Calculated properties

B2Ga3Nb (C2, no. 5) / r2SCAN / net magnetic moment μ 0.0 μ_B/atom
BaPbSn (P6_3mc, no. 186) / r²SCAN+rVV10 / net magnetic moment μ 0.0 μ_B/atom
Mn7C (C2/m) / r2SCAN / E_form 0.0 eV atom⁻¹
Nd2Pd3Sb4 (P2_1/m, no. 11) / r²SCAN+rVV10 / theoretical density 8.72 g/cm3 / decomposition energy ΔEd (compound minus competing phases) 25 meV per atom / DOS at EF 0.44 per eV per atom
In2SnTi (Pmn2_1, no. 31) / r2SCAN / theoretical density 7.31 g/cm3 / decomposition energy ΔEd (compound minus competing phases) 26 meV per atom / cohesive energy 3.37 eV atom⁻¹ / DOS at EF 0.38 per eV per atom
MgPt3O4 (Cmmm), (201) surface / r2SCAN / electron work function 5.0 eV
GdIrSi (P2_13, no. 198) / r2SCAN / bulk elastic modulus 134 GPa
C4Pa3 (I-43d, no. 220), (100) facet / r2SCAN / surface energy σ 0.9 J/m^2